RPA@r2SCAN run on ordered In0.25Al0.75P (P3m1) finished: formation energy = -0.67 eV per atom
WC run on zinc tin bismuth arsenide Zn2Sn2Bi3As (C2) (remark: doubtful: it includes the strain energy of another functional's geometry) finished: formation energy = 0.05 eV per atom
rVV10 run on TaPt2Se4STe (Cm) finished: formation energy = -0.41 eV per atom
PET-MAD-S 1.6+D3(BJ) (machine-learned potential) run on ordered Mg0.4Cd0.6S0.6Se0.4 (R3m) finished: formation energy = -1.13 eV per atom
rev-vdW-DF2 run on Au2CaSiSe2Te2 (C2) (remark: doubtful: the cell's symmetry or starting geometry may have kept it from a lower structure) finished: formation energy = -0.44 eV per atom
SevenNet-l3i5 (machine-learned potential) run on zirconium vanadium carbide ZrV2C2 (Immm) finished: formation energy = -0.65 eV per atom
GGA-PBEsol run on Sr2ZnPAs (Cmc2_1) finished: formation energy = -0.97 eV per atom
r²SCAN run on Sc2In2AlN5 (R-3m) finished: formation energy = -1.05 eV per atom
rVV10 run on C2INO (P-1) finished: formation energy = -0.05 eV per atom
HSE06 run on CuAg2SbTe4 (Cmmm) finished: formation energy = -0.04 eV per atom
LDA run on ordered CuGa0.5Al0.5S2 (I-42m) finished: formation energy = -0.81 eV per atom
BEEF-vdW run on ordered ZrSi0.75Ge1.25 (Cm) finished: formation energy = -0.56 eV per atom
rSCAN run on TiCu2Al3 (P4/mmm) finished: formation energy = -0.30 eV per atom
GGA-PBEsol run on tungsten nitride W3N2 (R-3c) finished: formation energy = -0.17 eV per atom
LDA run on ordered In0.6Ga0.2Al0.2P (R3m) finished: formation energy = -0.30 eV per atom
GGA-PBEsol run on intermetallic Sc2PdCuAl4 (Amm2) finished: formation energy = -0.64 eV per atom
LDA run on intermetallic AgIn5 (P-62m) finished: formation energy = 0.05 eV per atom
r2SCAN+D3(BJ) run on AgC2SeSO6F6 (P1) finished: formation energy = -1.18 eV per atom
r2SCAN-L run on intermetallic La3FeRu2Co6 (C2/m) (remark: doubtful: it includes the strain energy of another functional's geometry) finished: formation energy = -0.08 eV per atom
LAK run on intermetallic NbCo2Ti (Fm-3m) finished: formation energy = -0.24 eV per atom
LDA run on cadmium mercury zinc selenide Cd4HgZnSe6 (P3m1) (remark: doubtful: it includes the strain energy of another functional's geometry) finished: formation energy = -0.47 eV per atom
r²SCAN run on ordered GaAs0.25Sb0.75 (Amm2) finished: formation energy = -0.26 eV per atom
r2SCAN+D3(BJ) run on MgTaVO2F8 (Cm) finished: formation energy = -3.25 eV per atom
r²SCAN run on In5GaN6 (P2/m) finished: formation energy = 0.07 eV per atom
HSE06 run on Mg2Cd2HgTe5 (R3m) finished: formation energy = -0.71 eV per atom
MACE-MPA-0 (machine-learned potential) run on intermetallic PtAgCu3 (R3m) finished: formation energy = 0.00 eV per atom
GGA-PBEsol run on CsSrP (P4/nmm) finished: formation energy = -0.74 eV per atom
TM run on intermetallic HfNb3Sn2 (Amm2) finished: formation energy = -0.32 eV per atom
HSE06 run on Y4PdZn2Al (R-3m) (remark: doubtful: it includes the strain energy of another functional's geometry) finished: formation energy = -0.58 eV per atom
GGA-PBEsol run on zinc yttrium scandium carbide ZnY2ScC (P4/mmm) finished: formation energy = -0.35 eV per atom
LDA run on tungsten silicide W3Si4 (I4/mmm) (remark: doubtful: it includes the strain energy of another functional's geometry) finished: formation energy = -0.38 eV per atom
HSE06 run on ordered BeHg2Te2.5Se0.5 (Cm) finished: formation energy = -0.36 eV per atom